DFT results

cubic AuAl2 [Fm-3m, No. 225], substitutional Re on the Al site (Re_{Al}), rich limits set by the pure elements or spontaneous vacancies, ignoring other compounds by PBEsol on r²SCAN geometries (remark: not checked against measurements; a moment differs between the k-meshes) -> solution energy of Re under Au-rich conditions, relative to bulk Re 2.73 eV, solution energy of Re under Al-rich conditions, relative to bulk Re 3.41 eV
an extra P atom in amorphous Ru72B28, relaxed from the largest voids, mean over sites by RPBE on r²SCAN geometries (remark: not checked against measurements; a learned potential made the glass) -> dissolution energy relative to bulk P -0.73 eV
hexagonal HfB2 [P6/mmm, No. 191], one N atom captured by the B monovacancy, N next to 2 B, including the vacancy's formation, N taken from N2 gas, removed B referred to the pure element by RPBE on rescaled r²SCAN geometries (remark: not checked against measurements) -> E_sol (no ZPE) 3.98 eV, heat of solution with the ZPE correction calculated in r2SCAN 3.98 eV
cobalt interstitial in hydrogenated SiCN glass, 21 at.% hydrogen, charge +1, Fermi level at mid-gap, mean over cells' lowest sites by HSE06 on r²SCAN geometries (remark: not checked against measurements; the glass is a bond-switching model; the guest binds to a flaw of the glass in some cells; the glass settled further in some cells) -> solution energy relative to a free cobalt atom -2.64 eV
Ni interstitial in a-LaAlO3, charge +1, Fermi level at mid-gap, mean over cells' lowest sites by DD-PBE0 on r²SCAN geometries (remark: not checked against measurements; a learned potential made the glass) -> solution energy relative to a free nickel atom -2.98 eV
V2AlC [P63/mmc], B trapped at a vacancy of Al, B next to 6 V and 6 Al, including the vacancy's formation, B taken from α-rhombohedral B, removed Al referred to the pure element by PBEsol on rescaled r²SCAN geometries (remark: not checked against measurements) -> E_sol (no ZPE) 2.10 eV
orthorhombic TiSi2 [Fddd, No. 70], substitutional Bi on the Ti site (Bi_{Ti}) by RPBE on r²SCAN geometries (remark: not checked against measurements) -> defect formation energy of dissolved Bi, chemical potentials fixed by bulk Bi and bulk Ti 5.77 eV
cubic NiSi2 [Fm-3m, No. 225], substitutional Mn on the Si site (Mn_{Si}), rich limits set by the pure elements or spontaneous vacancies, ignoring other compounds by r²SCAN (remark: not checked against measurements) -> solution energy of Mn under Ni-rich conditions, relative to bulk Mn -0.88 eV, solution energy of Mn under Si-rich conditions, relative to bulk Mn -0.71 eV
Nb2N [P-31m], Au on N's site, the lowest of the inequivalent sites by optB86b-vdW on r²SCAN geometries (remark: not checked against measurements) -> Au impurity formation energy, referenced to bulk Au and N2 8.27 eV
an extra Mo atom in amorphous Sc2O3, charge +5, Fermi level at mid-gap, mean over cells' lowest sites by DD-PBE0 on r²SCAN geometries (remark: not checked against measurements; a learned potential made the glass) -> solution energy relative to a free molybdenum atom -6.07 eV
tetragonal IrO2 [P42/mnm, No. 136], substitutional Sc on the Ir site (Sc_{Ir}) by optB86b-vdW on r²SCAN geometries (remark: not checked against measurements) -> defect formation energy of dissolved Sc, chemical potentials fixed by bulk Sc and bulk Ir -6.67 eV
HfAl2O5 glass, one Ne atom, at one cell's lowest site, centred 2.43 Å from the nearest atom of the undisturbed glass, closest contact Ne to O 2.54 Å by PBE0-D3(BJ) on r²SCAN+rVV10 geometries (remark: not checked against measurements; a learned potential made the glass) -> insertion energy (from the gas phase, negative when bound) 0.33 eV